Computed values

Task: estimate the r²SCAN+rVV10 result for tetragonal Er-Ag-Sn compound ErAgSn$_{2}$(111) surface (P4/mmm, No. 123).
Answer: surface energy 0.92 J/m2